We ran DFT-HSE06 on hexagonal WC [P-6m2] (+1.6% uniaxial strain along [0001]) and found that its theoretical band gap E_g is 0.0 eV. In experiments on unstrained WC (P-6m2), the band gap is 0 eV (a metal, no gap).